Computed values

At the HSE06+D3 level, monoclinic Br1 In1 S1 (C2/m) shows a ⟨d⟩ from the In site to its 4 NNs of 2.529 Å.
At the r2SCAN level, monoclinic Ge1 In2 Mg1 N4 (Pm) shows a ⟨d⟩ from the In site to its 4 NNs of 2.134 Å.